Simulation summary

At the r²SCAN level, Y2Se3 [R-3, no. 148] shows a formation enthalpy of -2.19 eV/atom.